Simulation summary

formula & space group & system & method & remark & result \\
\hline
Ru₂BaSiP & I4mm & - & AM05 & - & formation energy -0.77 eV per atom \\
B₅P₃Sb₂ & R3m & - & DFT (r2SCAN) & without LO-TO splitting & highest zone-center phonon 794 cm⁻¹ \\
Si₂GeSn & R3m & under 2 GPa & DFT (r2SCAN) & - & volume 23.5 Å³ per atom \\
Pb₂RbCsI₆ & Pmn2₁ & - & DFT (PBEsol) & - & hole mass (harmonic mean over directions) 0.757 m_e; shear modulus (Hill average) 6.38 GPa; Young's modulus (Hill average) 16.52 GPa; highest zone-centre vibration of the computed cell 117.2 cm⁻¹; energy of mixing from CsPbI3 and RbPbI3 in the Pnma structure -0.228 meV/atom; Poisson's ratio (Hill average) 0.295 \\
ZnLiRbO₂ & I4̄m2 & - & SevenNet-0 (machine-learned potential) & - & formation energy -1.53 eV per atom \\
ZnSiN₂ & R3m & (101̄0) in-plane biaxial strain of -1% & r2SCAN+D3(BJ) & - & energy relative to the unstrained cell 2.646 meV/atom; mean in-plane stress, positive in tension -4.013 GPa \\
Ca2AlTaO6 & Fm-3m & - & SevenNet-0+D3(BJ) (machine-learned potential) & - & shear modulus (Hill average) 100.5 GPa; Young's modulus (Hill average) 255.1 GPa; elastic constant C11 325.2 GPa; elastic constant C12 113.5 GPa; elastic constant C44 97.08 GPa; Poisson's ratio (Hill average) 0.269 \\
Ni₂MoP₂ & P3̄m1 & - & WC & - & formation energy -0.51 eV per atom \\
Cu₂BeSiS₄ & I4̄2m & - & r2SCAN+D3(BJ) & - & mean electronic relative permittivity 6.620; long-wavelength refractive index (mean over directions) 2.573 \\
Ag2CdZrS4 & I-42m & - & B1WC & - & theoretical smallest direct gap 2.521 eV \\
Ca₆Se₄S & C2 & - & DFT (LDA) & doubtful: it includes the strain energy of another functional's geometry & formation energy -1.89 eV per atom \\
ScTaAu8 & P4/m & - & DFT (PBEsol) & doubtful & energy of mixing from TaAu4 and ScAu4 in the I4/m structure -26.10 meV/atom \\
In₂BiSbTe₆ & Pm & (001) in-plane biaxial strain of -1.5% & rVV10 & - & density of states within about 0.2 eV of the Fermi level 0.141 states/eV per atom; energy relative to the unstrained cell 2.812 meV/atom; mean in-plane stress, positive in tension -0.890 GPa \\
KRb₃Se₂ & P4̄m2 & - & PET-OMat-S (machine-learned potential) & without LO-TO splitting & highest zone-center phonon 113 cm⁻¹ \\
Ba2NiZnAs2 & P-6m2 & - & DFT (PBEsol) & - & density of states within about 0.2 eV of the Fermi level 0.599 states/eV per atom; shear modulus (Hill average) 32.15 GPa; Young's modulus (Hill average) 80.64 GPa; elastic constant C11 108.6 GPa; elastic constant C12 42.83 GPa; elastic constant C13 29.15 GPa \\
Tl₂MgCaBrCl₅ & P1 & under 3 GPa & DFT (r2SCAN) & - & static dielectric constant 12.2 \\
AuPt & P6₃/mmc & - & DFT (r2SCAN) & - & volume 16.3 Å³ per atom \\
AlCu₂Sr₂ & Immm & - & hybrid DFT (HSE06) & - & density of states within about 0.2 eV of the Fermi level 0.459 states/eV per atom; shear modulus (Hill average) 17.94 GPa; Young's modulus (Hill average) 45.24 GPa; Poisson's ratio (Hill average) 0.261; longitudinal speed of sound in a polycrystal 3.617 km/s; transverse speed of sound in a polycrystal 2.056 km/s \\
SnInAuZr & Pmmm & - & MS1 & - & volume 20.5 Å³ per atom \\
NiCoHfSi₂ & I4̄m2 & - & rVV10 & - & density of states within about 0.2 eV of the Fermi level 0.578 states/eV per atom; spin polarisation near the Fermi level 2.90 %; largest spin moment on one atom 0.537 μB \\
In₅Ba & P6/mmm & - & PET-OMat-S (machine-learned potential) & without LO-TO splitting & highest zone-center phonon 119 cm⁻¹ \\
Ru₂YbSi₂ & I4/mmm & - & DFT (r2SCAN) & - & volume 16.5 Å³ per atom \\
ZnRbAs & P4/nmm & - & DFT (PBEsol) & - & elastic constant C44 12.09 GPa; Poisson's ratio (Hill average) 0.224; longitudinal speed of sound in a polycrystal 3.064 km/s; transverse speed of sound in a polycrystal 1.827 km/s; elastic Debye temperature 204.8 K \\
PtHfO₄ & I4₁md & - & SevenNet-l3i5+D3(BJ) (machine-learned potential) & - & lowest optical phonon at the zone centre (negative if imaginary) 75.18 cm⁻¹ \\